Computed values

RuPtO4 (P21/c), (010) surface, 9.0 Å film by DFT (LDA) → workfunction 6.52 eV